We ran DFT (LDA) on Zr substituting for Ir in NbIr (P4/mmm) (1 in 16) (remark: doubtful: it includes the strain energy of another functional's geometry) and found that its energy of substitution is 1.5 eV.

When O on the S site (O_S) (next to 2 Mo and 1 W) in orthorhombic MoTiW₂S₈ (Pmm2, #25) (1 in every 32 substituted) is calculated with rVV10, the energy of substitution is -1.2 eV.

We ran SevenNet-l3i5 (machine-learned potential) on La on the Nd site (La_Nd) in B1 NdP (1 in every 16 substituted) and found that its energy of substitution is -0.1 eV.

We ran DFT (LDA) on Sb substituting for Bi (site 2 of 2) in Ge2Bi2Te5 (R3m) (1 in 8) and found that its energy of substitution is 0.2 eV.

When Na substituting for Sc in Sc4C3 (I-43d) (1 in 16) is calculated with optB86b-vdW (remark: doubtful: it includes the strain energy of another functional's geometry), the energy of substitution is 4.1 eV.

We ran DFT (LDA) on Mg on the Cd site (Mg_Cd) in orthorhombic Zn₃CdO₄ (Pmn2₁, #31) (1 in every 4 substituted) (remark: doubtful: it includes the strain energy of another functional's geometry) and found that its energy of substitution is -3.5 eV.

When Se on the S site (Se_S) (site 7 of 10) in monoclinic MoNbTa₃S₁₀ (Cm, #8) (1 in every 30 substituted) is calculated with optB86b-vdW (remark: doubtful: it includes the strain energy of another functional's geometry), the energy of substitution is 0.6 eV.

When P on the O site (P_O) in scheelite-type MoCaO₄ (I4₁/a, #88) (1 in every 16 substituted) is calculated with DFT (LDA) (remark: doubtful: it includes the strain energy of another functional's geometry), the energy of substitution is 6.9 eV.

We ran DFT-r2SCAN on Pd on the Ir site (Pd_Ir) (next to 4 Ir, 6 Ta and 2 W) in orthorhombic Ir₄WTa₃ (Pmmm, #47) (1 in every 16 substituted) and found that its energy of substitution is 0.7 eV.

We ran DFT-r2SCAN on Al on the Ge site (Al_Ge) (site 7 of 7) in monoclinic Ni₃Pt₅Ge₇Si (Pm, #6) (1 in every 21 substituted) and found that its energy of substitution is -0.9 eV.

We ran DFT-r2SCAN on Si on the As site (Si_As) (site 1 of 2) in orthorhombic Al₂Ga₂PAs₃ (Fmm2, #42) (1 in every 12 substituted) and found that its energy of substitution is 2.1 eV.

We ran DFT-PBEsol on Ga on the Al site (Ga_Al) in cubic AlCu₂Ti (Fm-3m, #225) (1 in every 8 substituted) and found that its energy of substitution is 0.2 eV.